Calculated properties

PuCeCs2Se4 [P2/m]
functional: HSE
calculated bandgap: 2.5 eV

PtTiSc2N [P4/mmm]
functional: r²SCAN
abs(C_Q) for Ti: 74.2 MHz
highest ν_NQR(Ti): 15.9 MHz
nitrogen electric field gradient (V_zz): -1.60 ×10²¹ V/m²
EFG asymmetry (N): 0.01
abs(C_Q) for N: 0.792 MHz
highest ν_NQR(N): 0.596 MHz

GaLaSe2 [Pmc21]
functional: r2SCAN+rVV10
band-gap shift per unit pressure: -23.2 meV/GPa
calculated band gap volume deformation potential: 1.50 eV
calculated dE_g^dir/d ln V: 0.81 eV
B: 64.6 GPa

ScY4Se5 [I4/m]
functional: r²SCAN
resistivity–mean free path product along the worst axis: 12.5 ×10⁻¹⁶ Ω m²

Ba4Ag2Au5 [P2/m]
functional: r²SCAN
interband ε_2 at 0.5 eV: 54
interband ε_2 at 0.75 eV: 28
interband ε_2 at 1 eV: 19
interband ε_2 at 1.25 eV: 17
interband ε_2 at 1.5 eV: 15
interband ε_2 at 2 eV: 12

TaCsSiSe5 [P-1]
functional: r2SCAN+rVV10
first-neighbor distance r(Si–Se): 2.25 Å
first-neighbor distance r(Ta–Se): 2.45 Å
first-neighbor distance r(Cs–Se): 3.61 Å

Mg3Pd4Ga7 [C2/m]
functional: r²SCAN
resistivity–mean free path product along the worst axis: 22.5 ×10⁻¹⁶ Ω m²

AsO2 [P-1]
functional: r2SCAN+rVV10
rigidity modulus: 24.2 GPa
Young's modulus (Y): 59.2 GPa
negative ratio of transverse to axial strain: 0.22
volumetric mass density: 4.50 g/cm3
B: 27.5 GPa
universal anisotropy index (5G_V/G_R + K_V/K_R − 6): 4.1

Bi6GaNb3O18 [P1]
functional: r²SCAN
conduction-band effective mass 2° off the ac-plane normal: 0.56 m0
m_e* at 2° from a: 0.83 m0

Ga7Ir3 [Im-3m]
functional: r²SCAN
rigidity modulus: 44.3 GPa
Young's modulus (Y): 120 GPa
negative ratio of transverse to axial strain: 0.35
volumetric mass density: 10.5 g/cm3
B: 133 GPa
universal anisotropy index (5G_V/G_R + K_V/K_R − 6): 0.20

Tm2GeAt2 [P-3m1]
functional: r2SCAN+rVV10
energy separation ΔE to the next valence band: 0.00 eV

AcNa3S3 [R-3]
functional: r2SCAN+rVV10 shifted to the HSE06 gap
refractive index at 589 nm (E ⊥ c): 2.06
refractive index along the c axis at 589 nm: 2.05